Within DD-PBE0 on HSE06 geometries, an Al vacancy (V_Al) in theta-Al2O3 (charge 0, spin 3/2, on the Al site with 4 O at a mean 1.77 Å, about C2 symmetry, nucleus: Al with 6 O at 1.82 to 1.95 Å, part of the defect, 3.58 Å from the atom with the most spin) (remark: the ground state is unsure; the isotropic part lacks core polarization) is found to have an a_iso(²⁷Al) of -9.23 MHz and a ²⁷Al dipolar hyperfine coupling b (A∥ = a_iso + 2b) of 0.39 MHz.

A native N interstitial (N_i) in wurtzite AlN (charge +1, spin 1, about Cs symmetry, nucleus: Al with 4 N at 1.84 to 1.89 Å, 1.89 Å from the atom with the most spin, mean of 2 alike) was studied in DD-PBE0 on HSE06 geometries (remark: the isotropic part lacks core polarization), where its a_iso(²⁷Al) equals 21.8 MHz and its ²⁷Al dipolar hyperfine coupling b (A∥ = a_iso + 2b) equals 4.45 MHz.